Calculations on the reaction C2H4(g) → C2H4* (addition to dangling bonds; one C atom bonds to each site) at the two atoms of one dimer (bare Si and bare Si) on clean Si(001)-2×1 (2.36 nm² cell) with transition-state theory on r2SCAN+rVV10 (remark: this method missed its lab check on barriers) yield a log10 r (r in s⁻¹ per free site), from the gas phase at 1 Torr and 1000 °C of 4.7, a base-10 logarithm of the rate constant (s⁻¹) at 400 °C, with the adsorbed state as the initial state of 11.8, a base-10 logarithm of the rate constant (s⁻¹) at 600 °C, with the adsorbed state as the initial state of 11.9, a base-10 logarithm of the rate constant (s⁻¹) at 800 °C, with the adsorbed state as the initial state of 11.9 and a base-10 logarithm of the rate constant (s⁻¹) at 1000 °C, with the adsorbed state as the initial state of 12.0. Calculations on the reaction O-SiMe2(NMe2)* + H → O-SiMe2(NMeCH2)* + H2 (hydrogen abstraction by a radical; following O-H* + SiMe2(NMe2)2 → O-SiMe2(NMe2)* + HNMe2; the grafted Si is bonded to one O of the surface) on hydroxylated (101) surface of α-cristobalite SiO2, 4.9 OH nm⁻², all single silanols (lateral cell area of 1.63 nm²) with transition-state theory on RPBE//r2SCAN+rVV10 (remark: not checked against measurements) yield a log10 r (r in s⁻¹ per free site), from the gas phase at 1 Torr and 100 °C of 5.4, a log10 r (r in s⁻¹ per free site), from the gas phase at 1 Torr and 200 °C of 5.4, a log10 r (r in s⁻¹ per free site), from the gas phase at 1 Torr and 300 °C of 5.4 and a log10 r (r in s⁻¹ per free site), from the gas phase at 1 Torr and 400 °C of 5.4.